Formula & Space group & Case & Method & Remark & Surface energy [J/m²] & expt. \\
\hline
(1 0 2)-oriented tetragonal SrMn2Co2Ge3 surface & No. 99 & - & DFT (r2SCAN) & - & 0.68 & - \\
(1 0 -1)-oriented monoclinic Li4Co4RuSi surface & No. 10 & - & DFT-PBEsol & perhaps lowered by a distortion & 1.26 & - \\
LuCoC & P42/mmc & (103) surface & DFT-PBEsol & - & 2.19 & - \\
(1 1 2)-oriented tetragonal La8Ir5Cu surface & No. 82 & - & DFT (r2SCAN) & - & 0.92 & - \\
(1 2 1)-oriented perovskite CaMoO3 surface & - & - & DFT (r2SCAN) & - & 1.41 & - \\
(0 1 0)-oriented orthorhombic Mo4CH2 surface & No. 55 & - & DFT (r2SCAN) & - & 2.28 & - \\
Er2Fe6Co6P7 & P-6 & (11-20) surface & DFT (r2SCAN) & - & 2.17 & - \\
(1 0 0)-oriented B20-type MnGe surface & - & - & DFT (r2SCAN) & - & 1.01 & - \\
(1 2 -1)-oriented triclinic CuAl3Te5 surface & No. 1 & - & r2SCAN+rVV10 & may be polar & 0.54 & - \\
Ta2V4InSn & P4/mmm & (103) surface & DFT (r2SCAN) & - & 2.15 & - \\
(1 0 0)-oriented monoclinic RbCdInBi2 surface & No. 10 & - & r2SCAN+rVV10 & - & 0.36 & - \\
(11-20)-oriented rhombohedral Mn2Co3Ge surface & No. 166 & - & DFT (r2SCAN) & - & 1.88 & - \\
(0 1 0)-oriented orthorhombic CeFe2BeB5 surface & No. 44 & - & DFT (r2SCAN) & - & 2.53 & - \\
(10-12)-oriented hexagonal ScFe2Ge surface & No. 194 & - & DFT-PBEsol & - & 1.75 & - \\
(1 1 0)-oriented tetragonal MgAl2O4 surface & No. 82 & - & DFT (r2SCAN) & may be polar & 2.21 & MgAl2O4 (spinel, Fd-3m): mean surface energy 1.8 J/m² (surface enthalpy, average over faces, derived indirectly, oxide melt solution calorimetry) \\
Co5SiB2 & I4/mcm & (211) surface & DFT (r2SCAN) & - & 2.52 & - \\
YFeSi2 & Cmcm & (150) surface & DFT (r2SCAN) & - & 1.24 & - \\
(0 1 0)-oriented monoclinic La2Fe3O7 surface & No. 4 & - & DFT (r2SCAN) & may be polar & 1.05 & - \\
Mg4Co2Pd5Sb4 & P-42m & (110) surface & DFT (r2SCAN) & - & 0.77 & - \\
(1 0 0)-oriented cubic Cs4SiI3 surface & No. 217 & - & DFT (r2SCAN) & - & 0.07 & - \\
BaCdOS & I-4m2 & (110) surface & DFT (r2SCAN) & may be polar & 0.98 & - \\
(0 1 0)-oriented orthorhombic MgAlNbWN4 surface & No. 57 & - & DFT (r2SCAN) & - & 2.64 & - \\
(11-20)-oriented rhombohedral Bi3ZrIr4O14 surface & No. 166 & - & DFT-PBEsol & - & 1.29 & - \\
(0 0 1)-oriented tetragonal Cr2Mn3H5 surface & No. 139 & - & DFT (r2SCAN) & - & 1.45 & - \\
(1 0 0)-oriented monoclinic CsFeSe2 surface & No. 15 & - & r2SCAN+rVV10 & - & 0.35 & - \\
(11-26)-oriented rhombohedral PbBiTe3 surface & No. 148 & - & r2SCAN+rVV10 & - & 0.25 & - \\
(11-24)-oriented hexagonal BaAgAs surface & No. 194 & - & r2SCAN+rVV10 & - & 0.83 & - \\
(0001)-oriented rhombohedral Cs3Au3Bi2 surface & No. 166 & - & DFT (r2SCAN) & may be polar & 0.25 & - \\
(01-12)-oriented rhombohedral Zr6MnRu3Al2O2 surface & No. 166 & - & DFT (r2SCAN) & - & 2.12 & - \\
(1 0 0)-oriented cubic GaSe surface & No. 205 & - & r2SCAN+rVV10 & perhaps lowered by a distortion & 0.32 & - \\
(10-12)-oriented MAX-phase Cr2GaN surface & - & - & DFT (r2SCAN) & - & 1.62 & - \\
CuGaAs2Se2 & Cm & (201) surface & DFT (r2SCAN) & may be polar & 0.29 & - \\